Compound & Space group & System & Theory & Result \\
\hline
AgF$_{5}$Ti & Immm & - & DFT (r2SCAN) & energy above the hull (EAH) 5 meV/atom; atomisation energy per atom 4.67 eV/atom; D$_{calc}$ 3.77 g cm⁻³ \\
C$_{4}$H$_{4}$CdN$_{10}$ & Pbcn & at a temperature of 300 K & r2SCAN+rVV10 & median free path of the heat carriers 19 nm; median speed of heat-carrying phonons 2.5 km s⁻¹; median heat-carrier lifetime 7.7 ps \\